F impurity at the Ru(0001)/Ti(0001) CSL interface, most stable solute site, one solute atom every 1.01 nm², 16:13 match of surface cells, rotated 13.9°, Ti strained 2.2% and 2.2% in-plane; r²SCAN (remark: an idealized interface, with no sites tried inside the Ti; a lower structure may exist; a lower, rearranged form isn't counted); distance between the fluorine solute and its closest titanium neighbor: 2.00 Å; Hirshfeld magnetic moment on the F solute atom: 0.00 Bohr magnetons; Voronoi cell volume of the F solute: 12.1 Å3